DFT results

compound	symmetry	method	result
In2Sr2O5	C2/m, #12	r2SCAN shifted to the HSE06 gap	static refractive index n(0) 1.94; ion-clamped dielectric constant 3.75; refractive index at 589 nm 1.98; long-wavelength birefringence 0.028; birefringence at 589 nm 0.033; Abbe coefficient 25
SrZnMn(PO4)2	P-1	r2SCAN+U shifted to the HSE06 gap	static refractive index n(0) 1.69; ion-clamped dielectric constant 2.86; refractive index at 589 nm 1.71; long-wavelength birefringence 0.030; birefringence at 589 nm 0.031; Abbe coefficient 66
PaCs2F7	C2/c, #15	r2SCAN shifted to the HSE06 gap	static refractive index n(0) 1.58; ion-clamped dielectric constant 2.50; refractive index at 589 nm 1.60; long-wavelength birefringence 0.032; birefringence at 589 nm 0.034; Abbe coefficient 59
ThAsO4Br	C2/m, #12	r2SCAN shifted to the HSE06 gap	static refractive index n(0) 1.88; ion-clamped dielectric constant 3.55; refractive index at 589 nm 1.92; long-wavelength birefringence 0.142; birefringence at 589 nm 0.157; Abbe coefficient 37
AlPSe4	I222, #23	r2SCAN+rVV10 shifted to the HSE06 gap	static refractive index n(0) 2.32; ion-clamped dielectric constant 5.38; refractive index at 589 nm 2.45; long-wavelength birefringence 0.218; birefringence at 589 nm 0.243; absorption threshold for vertical transitions at α = 1 μm⁻¹ 2.89 eV
yttrium orthoniobate (YNbO4)	C2/m, #12	r2SCAN shifted to the HSE06 gap	static refractive index n(0) 1.96; ion-clamped dielectric constant 3.84; refractive index at 589 nm 2.00; long-wavelength birefringence 0.070; birefringence at 589 nm 0.086; Abbe coefficient 31
V2Br3Cl3	P1	r2SCAN+U+rVV10 shifted to the HSE06 gap	static refractive index n(0) 2.01; ion-clamped dielectric constant 4.05; refractive index at 589 nm 2.10; long-wavelength birefringence 0.194; birefringence at 589 nm 0.242; Abbe coefficient 12
C12H14N2O3S	P-1, #2	r2SCAN+rVV10 shifted to the HSE06 gap	static refractive index n(0) 1.73; ion-clamped dielectric constant 3.01; refractive index at 589 nm 1.77; long-wavelength birefringence 0.309; birefringence at 589 nm 0.359; Abbe coefficient 24
dicesium pentasulfide (Cs2S5)	P212121, #19	r2SCAN+rVV10 shifted to the HSE06 gap	static refractive index n(0) 2.05; ion-clamped dielectric constant 4.20; refractive index at 589 nm 2.17; long-wavelength birefringence 0.110; birefringence at 589 nm 0.146; absorption threshold for vertical transitions at α = 1 μm⁻¹ 2.74 eV
Al2EuBr8	P2/c, #13	r2SCAN+rVV10 shifted to the HSE06 gap	static refractive index n(0) 1.73; ion-clamped dielectric constant 2.98; refractive index at 589 nm 1.75; long-wavelength birefringence 0.019; birefringence at 589 nm 0.021; Abbe coefficient 41
SnMnF6	R-3, #148	r2SCAN+U shifted to the HSE06 gap	static refractive index n(0) 1.47; ion-clamped dielectric constant 2.15; refractive index at 589 nm 1.48; long-wavelength birefringence 0.007; birefringence at 589 nm 0.008; Abbe coefficient 52
Tm2LaRb3S6	C2/m, #12	r2SCAN+rVV10 shifted to the HSE06 gap	static refractive index n(0) 2.14; ion-clamped dielectric constant 4.57; refractive index at 589 nm 2.23; long-wavelength birefringence 0.087; birefringence at 589 nm 0.109; Abbe coefficient 16